r²SCAN run on Zr6TiBi2 (space group P-62m), (11-20) surface, ending in Zr over 2 Zr finished: work function = 3.38 eV